Simulation summary

InGaZnO4 in the amorphous state, O atom (bonded to 2 In and 1 Zn; to 2 In and 2 Zn without the defect; 1.79 Å from the defect) at an O vacancy (charge 0; the missing O was bonded to 3 In and 1 Ga; nearest metals In at 1.9 Å, In at 2.0 Å, In at 2.5 Å, Ga at 2.5 Å and Ga at 2.9 Å) | HSE06 on r2SCAN geometries (remark: such values missed their lab check; a learned potential made the glass) | ¹⁷O quadrupole coupling C_Q (eQV_zz/h): 4.58 MHz